{"compound": "MgZn2Te3", "space_group": "Cmc21", "system": "neutral Zn vacancy (site 1 of 2), 24-atom cell", "method": "EV93", "remark": "doubtful: the moment doesn't fit the electron count, so bands are partly filled on this k-mesh", "net spin magnetization integrated over the cell [μ_B]": 1.44, "largest on-site spin moment [μ_B]": 0.211}
{"compound": "antifluorite magnesium germanide", "space_group": "Fm-3m, no. 225", "system": "Ti_{Mg} defect, 1 out of 32", "method": "DSH", "net spin magnetization integrated over the cell [μ_B]": 2, "largest on-site spin moment [μ_B]": 0.905}
{"compound": "magnesium cadmium zinc telluride MgCd4ZnTe6", "space_group": "P3m1, no. 156", "system": "Tl_{Cd} defect (site 3 of 4), 1 out of 12", "method": "LDA", "remark": "doubtful", "net spin magnetization integrated over the cell [μ_B]": 0.332, "largest on-site spin moment [μ_B]": 0.052}
{"compound": "antifluorite sodium selenide", "system": "neutral H_{i} defect, 24-atom host supercell", "method": "SCAN", "net spin magnetization integrated over the cell [μ_B]": 1, "largest on-site spin moment [μ_B]": 0.218}
{"compound": "Cd3O2S", "space_group": "Cc", "system": "As substituting for S, 1 in 6", "method": "PBEsol", "remark": "doubtful: the moment doesn't fit the electron count, so bands are partly filled on this k-mesh", "net spin magnetization integrated over the cell [μ_B]": 0.889, "largest on-site spin moment [μ_B]": 0.289}
{"compound": "YSc2InN4", "space_group": "P2/m", "system": "neutral N vacancy (next to 2 In, 3 Sc and 1 Y), 32-atom cell", "method": "HSE06", "remark": "doubtful", "net spin magnetization integrated over the cell [μ_B]": 0.333, "largest on-site spin moment [μ_B]": 0.038}
{"compound": "rubidium sodium tantalum selenide RbNa2TaSe4", "space_group": "I-42m, no. 121", "system": "P_{Se} defect, 1 out of 16", "method": "PBEsol", "net spin magnetization integrated over the cell [μ_B]": 1, "largest on-site spin moment [μ_B]": 0.313}
{"compound": "magnesium vanadium oxide MgV2O4", "space_group": "I4_1/amd, no. 141", "system": "Pb_{V} defect, 1 out of 8", "method": "HISS", "net spin magnetization integrated over the cell [μ_B]": 1, "largest on-site spin moment [μ_B]": 1.673}
{"compound": "In3PAs2", "space_group": "Pm, no. 6", "system": "Fe_{In} defect (site 3 of 6), 4.17% Fe doping", "method": "PBEsol", "remark": "doubtful: the moment doesn't fit the electron count, so bands are partly filled on this k-mesh", "net spin magnetization integrated over the cell [μ_B]": 4.482, "largest on-site spin moment [μ_B]": 3.115}
{"compound": "silver tetracyanoborate (AgBC4N4)", "space_group": "P-43m, no. 215", "system": "Re_{Ag} defect, 1 out of 4", "method": "r2SCAN", "net spin magnetization integrated over the cell [μ_B]": 2, "largest on-site spin moment [μ_B]": 0.506}
{"compound": "lanthanum chromium aluminum sulfide La3CrAlS7", "space_group": "P6_3, no. 173", "system": "Cl_{S} defect (site 1 of 3), 1 out of 14", "method": "r2SCAN+rVV10", "net spin magnetization integrated over the cell [μ_B]": 9, "largest on-site spin moment [μ_B]": 3.806}
{"compound": "ScInN2", "space_group": "C2/c", "system": "C substituting for N (next to 3 In and 3 Sc), 1 in 16", "method": "HSEsol", "remark": "doubtful", "net spin magnetization integrated over the cell [μ_B]": 1}
{"compound": "beta-indium monoselenide", "space_group": "P6_3/mmc, no. 194", "system": "Mn_{In} defect, 1 out of 16", "method": "rev-vdW-DF2", "net spin magnetization integrated over the cell [μ_B]": 3.99, "largest on-site spin moment [μ_B]": 3.861}
{"compound": "Ge2As2Te5", "space_group": "P-3m1, no. 164", "system": "Cr_{Ge} defect, 1 out of 8", "method": "rVV10", "remark": "doubtful: the moment doesn't fit the electron count, so bands are partly filled on this k-mesh", "net spin magnetization integrated over the cell [μ_B]": 3.762, "largest on-site spin moment [μ_B]": 3.303}
{"compound": "lithium copper chloride Li4CuCl5", "space_group": "R3m, no. 160", "system": "Mg_{Li} defect (site 3 of 4), 1 out of 16", "method": "HSE06", "remark": "doubtful", "net spin magnetization integrated over the cell [μ_B]": 0.500, "largest on-site spin moment [μ_B]": 0.050}
{"compound": "NiFe intermetallic", "space_group": "P6_3/mmc, no. 194", "system": "Pt_{Ni} defect, 1 out of 18", "method": "PBEsol", "remark": "doubtful", "net spin magnetization integrated over the cell [μ_B]": 56.69}